Computed values

* β-Si3N4(0001) with 6.0 NH2 and 6.0 NH per nm², C atom (in a molecule with no bond to the surface; bonded to 3 H and N; one of 4 alike) of intact adsorbed Hf(NEtMe)4, coverage 0.67 per nm²: PBEsol ΔSCF on r2SCAN+rVV10 geometries (remark: its lab check passed, but had no case like this) C 1s binding energy (referenced to the vacuum level of the adsorbate-free surface, calibrated to one measured line) 289.56 eV
* Ru(0001), with a quarter layer of O in hcp hollows (2×2), C atom (bonded to 3 H and Zn; one of 2 alike) of intact adsorbed ZnMe2, coverage 0.99 per nm²: r2SCAN ΔSCF on r2SCAN+rVV10 geometries (remark: its lab check passed, but had no case like this; at best metastable, as a reacted form is lower) C 1s BE (vs. E_F, one-point calibration to experiment) 282.80 eV
* adsorbate-free Mo(110), C atom (bonded to 3 H and F) of intact adsorbed CH3F, 0.89 nm⁻² coverage: RPBE ΔSCF on r2SCAN+rVV10 geometries (remark: its lab check passed, but had no case like this) C 1s BE (vs. E_F, one-point calibration to experiment) 286.91 eV
* Al2O3(1-102) (α phase, hydroxylated, terminal OH: 4.1 nm⁻², bridging OH: 4.1 nm⁻²), C atom (bonded to 3 H and C) of intact adsorbed EtSH, 0.82 nm⁻² coverage: r2SCAN ΔSCF on r2SCAN+rVV10 geometries (remark: its lab check passed, but had no case like this; at best metastable, as a reacted form is lower) C 1s binding energy (referenced to the vacuum level of the adsorbate-free surface, calibrated to one measured line) 290.15 eV